Computed values

Q: What does LAK on r2SCAN geometries give for a Ga atom (bonded to 5 O; 3.39 Å from the defect) at an O vacancy holding one H (charge +1; as H on metal; the missing O was bonded to 1 In and 2 Ga; nearest metals Ga at 2.1 Å, In at 2.5 Å, Ga at 2.6 Å, Ga at 3.2 Å and Ga at 3.4 Å) in amorphous mixed oxide of indium, gallium and zinc in the atomic proportions 1:4:1 (remark: such values missed their lab check; a learned potential made the glass)?
A: The gallium-71 quadrupolar coupling C_Q is 2.9 MHz.

Q: What does HSE06 + transition-state theory with r2SCAN prefactors give for interstitial H in non-crystalline In-Sb oxide of metal ratio In:Sb = 5:1 (averaged across sites) (remark: a learned potential made the glass; not checked against measurements)?
A: The log10 of the proton hop rate (s⁻¹) to another O, lowest-barrier hop, charge state +1, 100 °C is 4.9, the log10 of the proton hop rate (s⁻¹) to another O, lowest-barrier hop, charge state +1, 250 °C is 7.2 and the log10 of the proton hop rate (s⁻¹) to another O, lowest-barrier hop, charge state +1, 400 °C is 8.4.

Task: estimate the DFT-r2SCAN result for Ge substituted at the W position in non-crystalline Ta40W35Si25 (arithmetic mean over sites) (remark: not checked against measurements; a learned potential made the glass; only 2 sites gave a value).
Answer: energy of substitution with Ge and W chemical potentials taken from the bulk elements 0.41 eV

Q: What does rev-vdW-DF2 give for the band of the symmetric Ir-C stretch of CH bonded to two C and Ir (mixed with the skeletal bend at CH bonded to two C and Ir; one mode per cell) at the reacting site after the step O-H* + Ir(EtCp)(cod) → O-Ir(cod)* + EtCpH (cod = 1,5-cyclooctadiene) on hydroxylated (101) face of α-cristobalite SiO2 with 4.9 OH nm⁻² present as single silanols (1.6 nm² surface cell) (remark: such values missed their lab check in r2SCAN+rVV10; the product may have lower forms)?
A: The ν̃_harm is 546 cm^-1.

Task: estimate the DFT-HSE06 result for a regular O atom near the interface of nitrided SiO2 on the polar faces of 4H-SiC (0.6 Å into the amorphous SiO2 from interface 2, the C face, (000-1), of 4H-SiC against nitrided SiO2, total charge +1, reaction: H in a bond of the channel → H on the interface's O) (remark: one path at one site in one model; not checked against measurements).
Answer: forward activation energy 1.34 eV, activation energy for the reverse reaction, Ea,r 2.33 eV and reaction energy, ΔE -0.99 eV

Task: estimate the RPBE//rev-vdW-DF2 result for the reaction Al(CH3CH(CH2)CH3)3* → Al(CH3CH(CH2)CH3)2* + CH3CH(CH2)CH3* on Al/Ni-terminated NiAl(110) precovered with 1.8 acac per nm² (1.64 nm² cell, acac: acetylacetonate) (remark: the reactant is unbound in this method, so this means little).
Answer: activation energy (Ea) relative to the adsorbed reactant state 0.16 eV

Task: estimate the binary-encounter-Bethe (BEB) theory on G0W0 levels//ωB97X-D3(BJ) result for gaseous InMe2(vinyl) (name: dimethyl(vinyl)indium) (remark: this method missed its lab check).
Answer: maximum total ionisation cross section by electron impact 16.7 Å²

Q: What does DFT (LDA) give for the non-polar Pbcn phase of HfO2 with 6.25% of the cations replaced by Al and 6.25% by Ta (in-plane cell vectors of the polar phase's (001) plane scaled by 0% biaxial strain, own orientation of lowest energy, one special quasi-random Hf28Al2Ta2O64 cell) (remark: not checked against measurements)?
A: The smallest pseudocubic lattice constant is 4.941 Å, the bpc (apc ≤ bpc ≤ cpc) is 5.178 Å and the longest pseudocubic lattice constant is 5.507 Å.

Q: What does TASK on r2SCAN geometries give for heavily selenium-doped GaAlAs2 (P-4m2) with 6.25% arsenic-site substitution (1.4×10²¹ cm⁻³) (ordered alloy, neutral dopants in a periodic supercell, undoped r2SCAN lattice parameters, without SOC) (remark: not checked against measurements)?
A: The Fermi energy measured from the bottom of the conduction band for rigid filling of the undoped host bands with as many electrons is 0.586 eV and the D(EF) for rigid bands of the pure host at matched electron density is 6.9e+21 per eV per cm³.

Task: estimate the ωB97M-V/SMD//B3LYP-D4 result for the Ge–H oxidation reaction between the germanium model cluster Ge(GeH3)(OH)2-H and H2O2 in water (stepwise oxidative pathway, 1 M etchant, 3 added explicit waters) (remark: this method missed its lab check; ωB97M-V's barriers for Ge and SiGe are far above those from measured etch rates).
Answer: gas-phase electronic contribution to ΔG‡ at 25 °C 22.4 kJ mol⁻¹, continuum solvation contribution to ΔG‡ at 25 °C 68.7 kJ mol⁻¹, vibrational zero-point term in the activation Gibbs energy at T = 25 °C 0.9 kJ mol⁻¹, finite-temperature enthalpy correction to the Gibbs free energy barrier (without ZPVE) at 25 °C -1.8 kJ mol⁻¹ and -TΔS term in the Gibbs free energy barrier at 25 °C 55.8 kJ mol⁻¹

Task: estimate the PBEsol ΔSCF on r2SCAN+rVV10 geometries result for a C atom (in C5H7O2; bonded to H and 2 C) of reacted acetylacetone (enol) (split into C5H7O2 (on Zr) and H (on O)) on hydroxylated monoclinic ZrO2 (001) facet with 7.5 μ-OH groups per nm² (coverage = 0.93/nm2) (remark: not checked against measurements; other products may be lower).
Answer: C 1s core-electron binding energy shift (ΔCEBE) from the C whose bonded neighbours are H and 2 C in gas-phase H(acac) -1.22 eV

Task: estimate the r2SCAN on HSE06 geometries result for the P_In–P_In center in zincblende InP [F-43m] (charge +1, spin 1/2, about C1 symmetry, nucleus: P with 3 In at 2.55 to 2.56 Å and 1 P at 2.63 Å, with the most spin) (remark: this charge is never the stable one; the isotropic part lacks core polarization).
Answer: ³¹P isotropic hyperfine interaction a_iso 919 MHz and anisotropic part of the ³¹P hyperfine tensor, (A∥ − a_iso)/2 86.1 MHz

Q: What does r2SCAN+rVV10//rev-vdW-DF2 give for the reaction MoHCp(CO)3* → MoCp(CO)3* + H* on Mo(110) precovered with 11.4 O per nm² (supercell area of 1.75 nm²) (remark: the same calculation in rev-vdW-DF2 missed its lab check on clean surfaces' barriers; the layer has a lower arrangement that the search missed)?
A: The apparent activation energy relative to the gas-phase reactant is -2.74 eV and the transition-state energy relative to that on the clean surface, both referenced to the gas phase is 3.23 eV.

Q: What does harmonic transition-state theory on rev-vdW-DF2 give for TiF4* → TiF3* + F* on Si-terminated C54-TiSi2(111) with preadsorbed N(CH3)2 at 3.7 nm⁻² (supercell area of 1.36 nm²) (remark: this method missed its lab check on clean surfaces' barriers; the saddle has no imaginary mode on a rigid slab; the surface itself rearranges; the layer rearranges into a higher form than its reference, and a lower one may exist; may be too fast, as any rise to the separated fragments isn't counted)?
A: The log10 of the forward rate constant in s⁻¹ at 200 °C is 5.9, the log10 of the forward rate constant in s⁻¹ at 300 °C is 6.6, the log10 of the forward rate constant in s⁻¹ at 400 °C is 7.2 and the log10 of the reactive sticking coefficient at 300 °C, neglecting site blocking by the layer is -5.0.

Task: estimate the r2SCAN on HSE06 geometries result for the Zn_Si defect in 3C-SiC [F-43m] (3C polytype, charge 0, spin 1, about C3v symmetry, nucleus: Si with 4 C at 1.85 to 1.89 Å, 1.85 Å from the atom with the most spin, mean of 3 alike).
Answer: Voronoi spin population of the atom -0.001 electrons

Task: estimate the DD-PBE0 on HSE06 geometries result for the Mo_Ge defect in Ge-I (at the measured lattice, charge 0, spin 1, about Td symmetry, nucleus: Ge with 4 Ge at 2.45 Å, 4.03 Å from the atom with the most spin, mean of 12 alike).
Answer: Voronoi spin population of the atom 0.013 electrons